Computed values

DFT (r2SCAN) run on amorphous In-Zn mixed oxide with a molar In-to-Zn ratio of 1:2, Zn atom (bonded to 3 O; 3.99 Å from the defect) at an O vacancy with one H 2.6 Å away (charge -1; as H on metal; the missing O was bonded to 2 In and 1 Zn; the metals nearest to the vacant site are Zn at 1.7 Å, In at 1.7 Å, In at 1.9 Å, In at 3.2 Å and Zn at 3.7 Å) (remark: not checked against measurements; a learned potential made the glass; metals trap two of the electrons, and in HSE06 such forms are almost never as stable as charge +1; without the cell's charged background, about 0.2 eV higher per unit of positive charge; with the core hole its sign may differ) finished: initial-state ΔBE(Zn 1s) vs. the Zn mean in the defect-free film = 0.63 eV, Zn 1s binding energy shift in the initial-state approximation, relative to the same atom without the defect = -0.06 eV
DD-PBE0 on HSE06 geometries run on wurtzite AlN (P63mc), Ca on Al's site next to Ge on Al's site, charge +1, spin 1/2, about C1 symmetry, nucleus: Al with 4 N at 1.86 to 1.90 Å, 1.9 Å from the atom with the most spin, the higher in isotropic coupling's size of 2 such (remark: the isotropic part lacks core polarization) finished: isotropic component of the aluminum-27 hyperfine interaction = -27.5 MHz, ²⁷Al anisotropic hyperfine constant b (A∥ = a + 2b) = 0.83 MHz
optB86b-vdW on r2SCAN geometries run on RuSi (Pm-3m), Ta on Ru's site (remark: not checked against measurements) finished: heat of solution of tantalum (references: bulk Ta and bulk Ru) = 1.70 eV
RPBE//rev-vdW-DF2 run on reaction 32/5 Ti5Si3(s) + TiCpCl3(g) → 24/5 Ti5Si4(s) + 3/2 TiCl2(s) + 5/2 TiH2(s) + 5 TiC(s) (remark: this method missed its lab check, putting depositions too far uphill) finished: electronic energy of reaction = -4.80 eV, Gibbs reaction energy at 200 °C, all gases at 1 bar each = -3.56 eV, Gibbs reaction energy at 300 °C, all gases at 1 bar each = -3.21 eV, Gibbs reaction energy at 400 °C, all gases at 1 bar each = -2.85 eV